{"formula": "(2×2) adatom and rest-atom reconstruction of bare Si(111)", "case": "O atom (bonded to H and C; donating an H bond to O) of intact adsorbed acetylacetone (enol), at a coverage of 0.65/nm²", "xc": "PBEsol ΔSCF on r2SCAN+rVV10 geometries", "remark": "not checked against measurements; the real surface's full reconstruction is left out; at best metastable, as a reacted form is lower", "core-level O 1s binding-energy shift relative to O bonded to H and C in gaseous Hacac [eV]": -1.84}
{"formula": "SiO2(101) (α-cristobalite, single SiOH: 4.9 nm⁻²)", "case": "Sb atom (in C2H5OSb; bonded to O, and to O of the surface) of the adsorbed product of the step O-Sb(OEt)2* + H → O-Sb(OEt)* + EtOH (earlier: Sb(OEt)3 binds at O-H and loses OEt as EtOH), at a coverage of 0.61/nm²", "xc": "HSE06 ΔSCF on r2SCAN+rVV10 geometries", "remark": "its lab check passed, but had no case like this; its calibration, in a metal, may not carry over; the product may have lower forms; less sure, as electrons probably drifted into a level that the hole pulls down; about the mean of a spin-split line", "Sb 3d5/2 binding energy (referenced to the vacuum level of the adsorbate-free surface, calibrated to one measured line) [eV]": 535.76}
{"formula": "ZB gallium arsenide", "case": "O_As–Ga_As pair, charge 0, spin 1/2, about C1 symmetry, nucleus: As with 4 Ga at 2.45 to 2.50 Å, 4.04 Å from the atom with the most spin", "xc": "HSE06", "remark": "the isotropic part lacks core polarization; in a test radical the isotropic part was over 25% off the all-electron value", "⁷⁵As principal hyperfine coupling constant of smallest magnitude [MHz]": 46.2, "intermediate-magnitude principal value of the ⁷⁵As hyperfine tensor [MHz]": 48.2, "largest-magnitude principal value of the ⁷⁵As hyperfine tensor [MHz]": 112}
{"formula": "MoCl5 adsorbed on amorphous HfO2 with 6.7 F per nm²", "case": "associative (non-dissociative) adsorption at 0.84 nm⁻²", "xc": "r2SCAN+rVV10", "remark": "not checked against measurements; partly dissociated, with a bond stretched by over 18%; one small patch, and a learned potential made the glass; the surface is metastable, as it has a lower form; a bond of the surface opens", "adsorption energy, negative when adsorption is favourable [eV]": -1.85}